Compound & Symmetry & System & Method & Remark & Minimum site-exchange energy of two unlike atoms [eV] \\
\hline
Li2Mg2W2O9 & P3c1 & elements: metals & DFT-r2SCAN & - & -0.20 \\
AuRhS$_2$ & P6$_3$/mmc, hexagonal & - & r2SCAN+rVV10 & - & 4.00 \\
LuNi & Pnma, orthorhombic & elements: metals & DFT-r2SCAN & another defect is cheaper & 4.25 \\
NaCaP & F-43m, cubic & elements: metals & DFT-r2SCAN & - & 0.23 \\